Compound	Symmetry	System	Theory	Remark	Result
Mg<sub>3</sub>ZnO<sub>4</sub>	Cm	Al<sub>i</sub>	the study of a defect in DD-RSH-CAM (with r2SCAN's lattice and size correction)	-	defect's deepest level by DD-RSH-CAM, from the nearer band edge 2.42 eV
DySCl	P2<sub>1</sub>/c	V<sub>S</sub>	the study of a defect in DD-RSH-CAM (with r2SCAN+rVV10's lattice and size correction)	4f levels left out	defect's deepest level by DD-RSH-CAM, from the nearer band edge 1.58 eV; anion vacancy's donor level below the conduction-band bottom, by DD-RSH-CAM 1.11 eV
HgZn<sub>2</sub>Te<sub>3</sub>	Cc	Co<sub>i</sub>	the study of a defect in DD-RSH-CAM (with r2SCAN+rVV10's lattice and size correction)	-	defect's deepest level by DD-RSH-CAM, from the nearer band edge 0.33 eV
monoclinic As2Se3	P21/c	interstitial N	the study of a defect in DD-RSH-CAM (with r2SCAN+rVV10's lattice and size correction)	-	defect's deepest level by DD-RSH-CAM, from the nearer band edge 0.16 eV